DFT results

Crystal & Case & Theory & Remark & Result \\
\hline
amorphous multicomponent oxide with In, Ga and Zn cations in a mole ratio of 2:3:1 & O atom (bonded to 1 In and 2 Ga; 3.23 Å from the defect) at an O vacancy holding two H (charge +2; as one H on metal and a hydroxyl; the missing O was bonded to 2 In and 2 Ga; nearest metals Ga at 1.9 Å, Ga at 2.4 Å, In at 2.5 Å, In at 3.0 Å and In at 3.4 Å) & r2SCAN & such values missed their lab check; a learned potential made the glass & ¹⁷O QCC (C_Q) 5.42 MHz; quadrupolar asymmetry 0.63 \\
Ni_5/1T-PtSe₂ (monolayer) & non-reacted adsorption configuration & r2SCAN+rVV10 & this method missed its lab check; rests on an intact structure that is metastable against reacting with the surface; the heaped form may be barely stable, or a saddle; the flat form isn't level & heaped or upright form energy, taken relative to the flat-lying form 0.02 eV \\
gaseous CoCp(NMe3)⁻ & quartet, in loosely held pieces, anion of: (cyclopentadienyl)(trimethylamine)cobalt & ωB97X-D3(BJ) & the ion is at best metastable & Co Hirshfeld charge -0.35 e; Hirshfeld atomic spin population of cobalt 2.75 \\
baddeleyite-type hafnia & substitutional Pb impurity at the Hf site (PbHf), atoms exchanged with reservoirs of the pure elements & HSE06 & a hybrid suits this metal reservoir poorly; not checked against measurements & defect formation energy E^f for a mid-gap Fermi level 9.19 eV; preferred defect charge q with the electron chemical potential at mid-gap 0.00 e; E_form at the VBM (q = 0) 9.19 eV; E_form at the VBM (q = -2) 15.61 eV \\
2H-aluminum nitride & Ga-vacancy pair (GaAl–VN), charge 0, spin 1/2, about C1 symmetry, nucleus: Al with 3 N at 1.87 to 1.90 Å, 3.13 Å from the atom with the most spin & HSE06 & - & ²⁷Al quadrupolar coupling constant 11.7 MHz; η_EFG 0.24; Voronoi spin population of the atom 0.143 electrons; atomic s spin population ρ_s (PAW sphere) 0.014 electrons; l = 1 component of the spin population in the atom's PAW sphere 0.026 electrons; d-orbital spin population in the atom's PAW sphere 0.008 electrons \\
gaseous Ta(NH2)3Cl2 & - & ωB97X-D3(BJ) & - & net dipole moment 1.20 D \\
Cl-terminated Ge(001)-(2×1) & reaction H(g) + Cl* → HCl(g) (abstraction by a radical) at a surface Sn atom next to Ge, surface supercell of 2.56 nm² & rev-vdW-DF2//r2SCAN+rVV10 & r2SCAN+rVV10 missed its lab check on barriers & activation barrier relative to the adsorbed state 0.01 eV; ΔE_TS with reactants at infinite separation as reference -0.06 eV; reverse activation energy from an intermediate 1.58 eV; overall energy barrier including desorption (largest rise from any state to a later one) 0.29 eV \\
non-crystalline AlOF & ligand transfer F* + Al(C2H5)3 → C2H5* + AlF(C2H5)2, which hands C2H5 to a top Al atom (originally bonded to 4 F and 2 O), cell area 1.39 nm² & ωB97M-V//r2SCAN+rVV10 & not checked against measurements; one site of one small amorphous model; the starting site has a lower form & initial-state adsorption energy E_ads (negative values indicate binding) -1.43 eV; reaction energy from the separated reactants to the separated products 0.14 eV; reaction energy with products still adsorbed, relative to the separated reactants -1.44 eV; E_des(product) 1.58 eV \\
amorphous ternary oxide containing indium and zinc in a mole ratio of 2 to 1 & O atom (bonded to 4 Zn; 3.02 Å from the defect) at interstitial H (charge -1; as a hydroxyl; nearest metals Zn at 2.3 Å, Zn at 2.4 Å, Zn at 2.7 Å, In at 2.7 Å and In at 3.0 Å) & HSE06 on r2SCAN geometries & such values missed their lab check; a learned potential made the glass; it may ionize in a larger cell; metals trap two of the electrons, and in HSE06 such forms are almost never as stable as charge +1 & ¹⁷O QCC (C_Q) 2.08 MHz \\
reaction Ir(MeCp)(cod)* + O* → Ir(cyclo[CCH2CH2CHCHCH2CH2CH])(MeCp)* + OH* on Ir(100) & cod: 1,5-cyclooctadiene & optB88-vdW//rev-vdW-DF2 & this method puts whole depositions too far uphill; an adsorbate's ring lies on the surface, and has nearly left its metal & reaction energy at infinite separation of the adsorbed species -3.28 eV \\
the aqueous cleavage of the Si-N bond of Si(SiH3)3-NHSiH3 (a cluster model of silicon-rich nitride) by acid hydrolysis with H3O⁺ & 3 further explicit waters, etchant at 1 mol/L, associative path & ωB97M-V/C-PCM//B3LYP-D4 & this method missed its lab check; no saddle was found, so a constrained structure stands in for it & free energy of the Si–O bond-forming transition state TS1 relative to the isolated reactants at 25 °C 43.0 kJ/mol \\
the aqueous cleavage of the Hf-O bond of Hf(OH)3-OZr(OH)3 (a cluster model of doped or mixed HfO2) by HCl & 3 further explicit waters, etchant at 1 mol/L, its parts already together, a path on which the metal first binds the new group & ωB97M-V/C-PCM//B3LYP-D4 & this method missed its lab check; includes the metal's uptake of water; the metal may hold too few waters; forms with a further bridge, which can be much lower, were left out & free energy of the second transition state (Hf–O bond breaking) relative to the isolated reactants at 25 °C -125.5 kJ/mol \\
CoCp(CO)2 adsorbed on Si0.5Ge0.5(100), with OH on each dimer's Si and H on its Ge, on alternate sides of the row & 0.82 intact molecules per nm² & r2SCAN+rVV10 & one random arrangement of the alloy & E_def(surface) 0.08 eV; adsorbate strain energy (distortion/interaction analysis) 0.00 eV; interaction energy of the deformed adsorbate and surface -0.77 eV; nonlocal vdW term of the adsorption energy -0.34 eV \\
Ga₂O₃ (monolayer, structure type α-In₂Se₃) & in a form with sixfold metals and the middle anion centred (AbCaB), on its own relaxed lattice & LDA & not checked against measurements & energy measured from that of the polar configuration 31.91 meV per 5-atom cell \\
non-crystalline ZnSnO₃ & reaction Zn-O + NH3 → Zn-NH2 + H-O of one molecule with one Zn-O bond, one Zn–O bond (2.01 Å, chosen for a low saddle-point energy), Zn under attack 4-fold coordinated by O, leaving O shared by 2 Sn and 1 Zn at 98° and 132° to the bond & r2SCAN+rVV10 & this method missed its lab check on reaction energies; a learned potential made the glass; other bonds change too; the search is unsure in glasses with a metal; the energy may include a settling of the glass & ΔG_rxn (25 °C, each gas at 1 bar) 1.12 eV; ΔG_rxn (400 °C, each gas at 1 bar) 1.78 eV; ΔG_rxn (900 °C, each gas at 1 bar) 2.60 eV \\
vacant Si site near the interface of SiO₂ on 4H-SiC(11̄00) & 1.9 Å into the 4H-SiC from interface 1, at a site bonded to 4 C, Fermi level at the VBM of 4H-SiC, against Si & r2SCAN & one site in one model; the defect moves or rebonds away from this site; a broken-symmetry spin state; not checked against measurements & E^f (q = 0) 6.61 eV \\